Simulation summary

The band of the S-H stretch of SH bonded to Zn (mixed with the free S-H stretch of hydrogen-bonded SH2 bonded to Zn; one mode per cell) on zinc-blende ZnS(110), with one H2S for each top Zn, a third of them split into SH and H (1.2 nm² cell) was studied in DFT-PBEsol, where its mean length of the stretching bonds equals 1.358 Å.
The band of the O-H stretch of OH bonded to Ti (one mode per cell) on hydroxylated anatase TiO2(001) at a terminal-OH coverage of 4.7 per square nanometre (in-plane cell area of 1.3 nm²) was studied in rev-vdW-DF2 (remark: the real surface's full reconstruction is left out), where its mean length of the stretching bonds equals 0.974 Å.
The band of the antisymmetric N-H stretch of weakly hydrogen-bonded NH2 bonded to Si (mixed with the symmetric N-H stretch of hydrogen-bonded NH2 bonded to Si; one mode per cell) at the reacting site before the step N-H* + HfCl4 → N-HfCl3* + HCl on amorphous Si3N4 with 4.3 NH2/nm² and 4.3 NH/nm² (in-plane cell area of 1.2 nm²) was studied in DFT-PBEsol (remark: one small patch, and a learned potential made the glass), where its mean length of the stretching bonds equals 1.029 Å.
The band of the O-H stretch of OH bonded to Si (one mode per cell) at the reacting site after the step O-H* + MoO2Cl2 → O-MoO2Cl* + HCl on Si(111)–OH at 100% coverage of the Si atop sites (in-plane cell area of 1.2 nm²) was studied in rev-vdW-DF2 (remark: an idealized termination; the product may have lower forms), where its mean length of the stretching bonds equals 0.976 Å.
Within r²SCAN+rVV10, the band of the C-C stretch of CH2 bonded to C and Ru (mixed with the C-C stretch of CH3 bonded to C; one mode per cell) at the reacting site after the step Ru(dmbd)(CO)3 → Ru(dmbd)(CO)2* + CO* (dmbd = 2,3-dimethylbutadiene) on W(110) (clean) (in-plane cell area of 1.1 nm²) (remark: the product may have lower forms) is found to have a mean length of the stretching bonds of 1.423 Å, a Cartesian force constant between the bond's two atoms (along the bond) of 29.0 eV/Å² and a share of the named motion in the band of 48 %.
Within DFT-PBEsol, the band of the C-C stretch of CH3 bonded to C (mixed with the O-C stretch of CH bonded to two C and O; the lower in wavenumber of 2 such; one mode per cell) at the reacting site after the step O-AlMe(OiPr)* + H2O → O-Al(OH)(OiPr)* + CH4 (earlier: AlMe2(OiPr) monomer binds at O-H and loses Me as CH4) on amorphous InGaZnO4 with 6.9 OH per nm² (1.2 nm² cell) (remark: one small patch, and a learned potential made the glass; the product may have lower forms) is found to have a mean length of the stretching bonds of 1.514 Å.
The band of the Ge-H stretch of GeH bonded to three Ge (5 modes per cell) at the reacting site before the step Ge-H* + SiMe3(NMe2) → Ge-SiMe3* + HNMe2 on hydrogen-terminated germanium (111) with one hydrogen atom on every surface atom (in-plane cell area of 1.2 nm²) was studied in DFT-PBEsol, where its mean length of the stretching bonds equals 1.553 Å.
The band of the Hf-Cl stretch of Cl bonded to Hf (one mode per cell) at the reacting site after the step Zn-O-H* + HfCl4 → Zn-O-HfCl3* + HCl (earlier: ZnMe2 binds at O-H and loses Me as CH4, then H2O replaces the grafted group's Me with OH, releasing CH4) on α-cristobalite SiO2(101) with 4.9 single silanols per nm² (1.6 nm² cell) was studied in rev-vdW-DF2 (remark: the product may have lower forms), where its mean length of the stretching bonds equals 2.370 Å.
Within rev-vdW-DF2, the band of the Hf-O stretch of O bonded to Hf and Si (mixed with the antisymmetric Hf-O stretch of O bonded to three Hf and Si; Si-O stretch of O bonded to three Hf and Si; one mode per cell) at the reacting site after the step O-H* + Si(nPr)Cl3 → O-Si(nPr)Cl2* + HCl on hydroxylated monoclinic HfO2(-111), with 2.3 terminal OH and 2.3 bridging OH per nm² (1.3 nm² cell) (remark: the product may have lower forms) is found to have a mean length of the stretching bonds of 2.063 Å.
Within r²SCAN+rVV10, the band of the symmetric Ru-Si stretch of Si bonded to three Ru (one mode per cell) at the reacting site after the step SiH2Cl* → SiH2* + Cl* (earlier: SiH2Cl2 dissociates at its bond to Cl) on Ru(0001) (clean) (in-plane cell area of 1.0 nm²) (remark: two H had left the Si atom beforehand, which the equation doesn't show; the product may have lower forms) is found to have a mean length of the stretching bonds of 2.350 Å and a Cartesian force constant between the bond's two atoms (along the bond) of 6.7 eV/Å².
Within rev-vdW-DF2, the band of the symmetric N-C stretch of CH3 bonded to N (4 modes per cell) at the reacting site after the step Hf(NMe2)4 → Hf(NMe2)3* + NMe2* on Al(111) (clean) (in-plane cell area of 1.1 nm²) (remark: the product may have lower forms) is found to have a mean length of the stretching bonds of 1.462 Å.
The band of the symmetric Ta-C stretch of CH bonded to two C and two Ta (mixed with the skeletal bend at CH bonded to two C and two Ta; the higher in wavenumber of 2 such; one mode per cell) at the reacting site after the step RuCp2 → Ru(C5H5)* + C5H5* on Ta(110) (clean) (in-plane cell area of 1.2 nm²) was studied in r²SCAN+rVV10 (remark: the product may have lower forms), where its mean length of the stretching bonds equals 2.366 Å, its Cartesian force constant between the bond's two atoms (along the bond) equals 4.0 eV/Å² and its share of the named motion in the band equals 52 %.
Within rev-vdW-DF2, the band of the C-H stretch of CH2 bonded to two C (the 2nd highest in wavenumber of 3 such; one mode per cell) at the reacting site after the step Ru(EtCp)2 → C14H17Ru* + H* (Ru(EtCp)2 dissociates at a C-H bond of an ethyl's CH3) on (2×2)-O/Ir(111), 0.25 ML in fcc hollow sites (in-plane cell area of 1.0 nm²) (remark: the product may have lower forms) is found to have a mean length of the stretching bonds of 1.117 Å.
Within DFT-PBEsol, the band of the C-H stretch of CH3 bonded to N (the highest in wavenumber of 3 such; 3 modes per cell) at the reacting site after the step O-H* + Hf(NMe2)4 → O-Hf(NMe2)3* + HNMe2 on MgO(111) bearing 13.1 bridging OH per nm² (in-plane cell area of 0.9 nm²) (remark: the product may have lower forms) is found to have a mean length of the stretching bonds of 1.105 Å.
The band of the antisymmetric La-O stretch of O bonded to three La and Mo (mixed with the La-O stretch of O bonded to La and Mo; 2 modes per cell) at the reacting site after the step MoO2Cl2 → MoO2Cl* + Cl* on clean hexagonal La2O3(0001) (in-plane cell area of 1.2 nm²) was studied in r²SCAN+rVV10 (remark: the product may have lower forms), where its mean length of the stretching bonds equals 2.355 Å and its Cartesian force constant between the bond's two atoms (along the bond) equals 3.5 eV/Å².
Within rev-vdW-DF2, the band of the symmetric C-H stretch of CH3 bonded to Si (3 modes per cell) at the reacting site after the step O-H* + SiMe3(NMe2) → O-SiMe3* + HNMe2 on AlN(10-10), with one OH on each top Al and one H on each top N (0.9 nm² cell) (remark: the product may have lower forms) is found to have a mean length of the stretching bonds of 1.104 Å.